Simulation summary

the reaction BN* → B* + N* on Al/Co-terminated CoAl(110) | rev-vdW-DF2 | boron-nitrogen distance in the activated complex (bond being broken) 2.07 Å | TS imaginary mode frequency with a frozen slab (absolute value) 327 1/cm | net Bader charge of the adsorbate at the transition state -1.96 e | ZPE correction to the forward barrier -0.05 eV
dissociation of adsorbed BN(CH3)2 into adsorbed N(CH3)2 and B on Mo(111) | rev-vdW-DF2 | boron-nitrogen distance in the activated complex (bond being broken) 2.27 Å | TS imaginary mode frequency with a frozen slab (absolute value) 233 1/cm | net Bader charge of the adsorbate at the transition state -0.95 e | ZPE correction to the forward barrier -0.07 eV